DFT results

compound	case	theory	remark	ΔE<sub>B</sub>(O 1s, initial state) with respect to the pristine-film O average [eV]	initial-state O 1s core-level binding energy shift relative to the same atom in the defect-free structure [eV]
a-In-Ga-O (cation ratio In:Ga = 1:2)	O atom (bonded to 2 In and 1 Ga; 2.30 Å from the defect) at interstitial H (charge +1; as a hydroxyl; nearest metals Ga at 2.4 Å, In at 2.6 Å, Ga at 3.1 Å, Ga at 3.2 Å and In at 3.2 Å)	DFT (r2SCAN)	not checked against measurements; a learned potential made the glass; includes a lasting rearrangement of the glass; without the cell's charged background, about 0.2 eV higher per unit of positive charge; with the core hole its sign may differ	0.30	0.13
a-InGaZnO<sub>4</sub> at a low density of 5.53 g/cm³	O atom (bonded to 3 In; 2.94 Å from the defect) at an O vacancy holding two H (charge 0; as two H on metals; the missing O was bonded to 3 In and 1 Ga; nearest metals Ga at 1.9 Å, In at 2.3 Å, In at 2.4 Å, In at 2.8 Å and Zn at 3.3 Å)	DFT (r2SCAN)	not checked against measurements; a learned potential made the glass; includes a lasting rearrangement of the glass; with the core hole its sign may differ	-0.24	0.16
amorphous 1:1:4 indium-gallium-zinc oxide	O atom (bonded to 1 Ga and 2 Zn; 2.55 Å from the defect) at interstitial H (charge -1; as H on metal; nearest metals Zn at 1.8 Å, Ga at 1.8 Å, Zn at 2.2 Å, Zn at 2.5 Å and Zn at 2.7 Å)	DFT (r2SCAN)	not checked against measurements; a learned potential made the glass; usually not the lowest form at this charge; without the cell's charged background, about 0.2 eV higher per unit of positive charge; with the core hole its sign may differ	-0.25	-0.21
amorphous 2:1:1 indium-gallium-zinc oxide	O atom (neighbours Ga at 1.84 Å (which has 4 O), In at 2.15 Å (5 O), In at 2.16 Å (6 O); 3.11 Å from the defect) at an O vacancy with one H 2.1 Å away (charge -1; as H on metal; the missing O was bonded to 2 In and 1 Ga; the metals nearest to the vacant site are Ga at 1.5 Å, In at 1.7 Å, In at 2.3 Å, Ga at 3.8 Å and In at 3.9 Å)	DFT (r2SCAN)	not checked against measurements; a learned potential made the glass; metals trap two of the electrons, and in HSE06 such forms are almost never as stable as charge +1; without the cell's charged background, about 0.2 eV higher per unit of positive charge; with the core hole its sign may differ	-0.20	-0.37